PW91 gives the (100) t-hafnium oxide surface (t_film = 10.8 Å) an electron affinity χ of 2.3 eV. Experimentally, HfO2 (phase not stated) has an electron affinity of 2.5 eV.
DFT (PBEsol) predicts that a Te-on-Sb substitution (site 6 of 7) in In5Ga2Sb7 [#160] (with 4.76% tellurium) has an a-axis lattice constant of 4.542 angstrom, a lattice constant c of 78.15 angstrom, a mean distance between the dopant and its 4 nearest neighbours of 2.913 angstrom and a change in average atomic volume of 0.820 %.
optB88-vdW predicts that O substituting for F (next to 3 Ca, 6 F and 1 Pb) in Ca3PbF8 [Cmmm] (1 in 16) has a computed largest gap near EF of 3.940 eV and a computed HOMO-LUMO energy gap ΔEHL of 0.705 eV.
DFT (PBEsol) predicts that the neutral Si vacancy (site 3 of 3) in Ge2Si5C [#25] (32-atom supercell, referenced to the pure elements) has an E_form of 2.3 eV.
DFT (PBE) gives a sheet of Sn2Ge6S3Se5 a computed band gap of 1.1 eV.
PBE+D2 predicts that Zn6TeSO4 [#8] (remark: doubtful: it includes the strain energy of another functional's geometry) has an excess enthalpy over a mechanical mixture of Cmc21 Zn3SO2 and Cmc21 Zn3TeO2 of 12.35 meV per atom.
MACE-MPA-0 (machine-learned potential) predicts that ReW2O9 [#164] has a V/N of 14 Å3/atom.
DFT (PBEsol) predicts that the neutral Co vacancy in CoAu3 [#221] (32-atom host supercell, Co-rich regime) has an E_form of -0.7 eV.
rev-vdW-DF2 gives the (10-10) AuCuSn2 surface [#164] (t_film = 3.7 Å) a computed band gap of 0.0 eV.
PET-MAD-S 1.6 (machine-learned potential) gives hexagonal niobium disilicide a formation energy from the elements of -0.5 eV per atom. Measurements on it find a formation enthalpy of -138 kJ/mol, or -0.477 eV/atom (298 K).
HSE06 hybrid DFT predicts that an As-on-S substitution in spinel cadmium thioaluminate [#227] (with 6.25% arsenic) (remark: doubtful) has a net magnetic moment of the simulation cell (spin only) of 1 μ_B.
r2SCAN+rVV10 predicts that VWN2 [#44] has an electronic density of states near the Fermi level (within about 0.4 eV) of 0.490 states/eV per atom.
PBE+D3(BJ) gives Ti2CO2 [#119] a direction-averaged hole mass mh (harmonic mean) of 2.808 m₀.
DFT (PBEsol) predicts that a neutral Si vacancy (next to 5 Si, 1 Ti and 4 Zr) in ZrTiSi4 [P2/c] (36-atom cell, from the pure elements) has an E_form of 2.6 eV.
revPBE predicts that the (111) surface of fluorite-type LuH2 [Fm-3m] (8.7 Å film) (remark: doubtful: it includes the strain energy of another functional's geometry) has a surface energy γ of 0.7 J/m^2.
rSCAN gives the neutral O vacancy (4-fold site) in tetragonal strontium titanate [#140] (40 atoms per supercell) (remark: doubtful: the moment doesn't fit the electron count, so bands are partly filled on this k-mesh) a net magnetic moment of the simulation cell (spin only) of 0.707 μ_B and a largest single-site spin moment (m_max) of 0.108 μ_B.
HSE06 hybrid DFT predicts that the (11-20) Al2NP surface [#156] (t_film = 5.2 Å) has an electron affinity χ of 3.6 eV.
PBE+D3(BJ) predicts that a nanosheet of WTeS [#12] (1L nanosheet) has a formation energy from the elements of -0.4 eV per atom.
PBE+D3(BJ) gives MoWSe4 [P-3m1] an a-axis lattice constant of 3.277 angstrom and a lattice constant c of 25.50 angstrom.
DFT (PBE) gives the (110) Ta2NbRu3 surface [#123] (t_film = 4.3 Å) a mean nearest-neighbour (NN) spacing of 2.593 angstrom, a slab thickness d between the centres of the outermost atoms of 2.163 angstrom and a minimum atomic pair distance r_min of 2.561 angstrom.
DFT-LDA predicts that antiperovskite Sc3InC [Pm-3m] has an electronic density of states near the Fermi level (within about 0.4 eV) of 0.305 states/eV per atom.
DFT-LDA gives a Bi-on-Sn substitution in SnSi5Ge6 [#156] (1-in-4 replacement) (remark: doubtful: it includes the strain energy of another functional's geometry) a substitutional energy of 0.9 eV.
DFT (PBEsol) predicts that D1a WNi4 has an electronic density of states near the Fermi level (within about 0.2 eV) of 0.946 states/eV per atom.
r2SCAN meta-GGA gives Mg2CdZnTeSO2 [#6] a V/N of 19 Å3/atom.